First-principles data

Al (aluminum) (space group #225), hop of a single Fe impurity into an adjacent Al vacancy, jump vector (0, 0.5, 0.5) in fractional coordinates, jump length 2.83 Å by RPBE + a wind-force scattering model (remark: the same calculation in r2SCAN missed its lab check; the functionals differ widely) → wind effective charge–resistivity product K for current along the hop direction (negative if the atom is pushed with the electrons) -631 uOhm cm
atomic H adsorbed on Si(110), with one H on each top Si atom, coverage 0.80 per nm², reacted: H2 (with H from the surface, unbound) by ωB97M-V//r2SCAN+rVV10 (remark: not checked against measurements; other products may be lower) → energy change on reactive adsorption of the gas-phase molecule (negative if exothermic) -1.03 eV